DFT results

Compound	Symmetry	Functional	Volume [Å³/atom]
Nb4RbO5F	#123	r²SCAN	13.4